DFT results

crystal; symmetry; system; method; energy relative to the unstrained cell [meV/atom]; mean in-plane stress, positive in tension [GPa]
Ta3NbO10; Pm, monoclinic; biaxial ε∥ = -2.4%, (001) plane; PET-OMAD-S (machine-learned potential); 11.64; -4.554
Ti5CN4; R-3m, rhombohedral; biaxial ε∥ = +1%, (0001) plane; GFN1-xTB (tight binding); 2.917; 4.020